Calculated properties

An isolated Br impurity in Ta<sub>3</sub>C (space group R-3m, rhombohedral) was studied in DFT-r2SCAN, where its heat of solution of Br on C's site equals 4.55 eV, its heat of solution of Br on C's site at saturation equals 6.04 eV and its change of volume by one atom of Br on C's site equals 14.3 Å³.